Task: estimate the ωB97M-V/SMD//B3LYP-D4 with no outer waters result for [Pt(C3H4N2)2(H2O)2]²⁺ dissolved in water (square planar, singlet, ligand bound by 2 ring N, protonated at ring N ×2; ligand, in any protonation state: pyrazole).
Answer: net atomic charge of platinum from intrinsic atomic orbitals 0.88 e, mean intrinsic atomic orbital charge per pyrazole ligand 0.34 e, average net charge per water ligand from IAO population analysis 0.22 e and net atomic charge of the most positive H from IAO population analysis 0.456 e